crystal & symmetry & case & theory & enthalpy of formation [eV/atom] \\
\hline
ZrSnPt2S2Se6 & Pm & 2 + 2 superlattice & rev-vdW-DF2 & -0.64 \\